## InP in F-43m, perfect screw dislocation, Burgers vector 1/2⟨110⟩, line along ⟨110⟩, core structure: glide set, reconstructed with a double period, dipole array with cores 20 Å apart
HSE06 on r²SCAN geometries results
remark: the same calculation in r2SCAN missed its lab check; the lowest core is split in two, so its energy depends on the cell
core energy relative to the lowest-energy core structure in r2SCAN: 0.021 eV/Å